Crystal, Symmetry, Case, Functional, Result
ordered W₀.₂₅Mo₀.₇₅O₃, "Pm, #6", "N_O (site 10 of 12), 4.17% N substitution", PBE, total spin moment ms of the cell 1 μB; largest local magnetic moment (spin contribution) 0.849 μB
Sc₄YN₅, "C2/m, #12", "(1 0 0) surface plane, thickness t = 9.4 Å", PET-OMat-S (machine-learned potential), surface energy γ 2.66 J m-2
ordered Ga₀.₅In₀.₅Sb, "P3m1, #156", "(112̄0) surface plane, thickness t = 8.8 Å", PBE, electron affinity 3.78 eV
InN, -, "film, in (110) orientation,, t ≈ 11 Å, outermost In atoms replaced with Al", PBEsol, mean nearest-neighbour (NN) spacing 2.007 angstrom; vertical distance between the top and bottom atoms 8.225 angstrom; dNN between a substituted site and the rest of the film 1.868 angstrom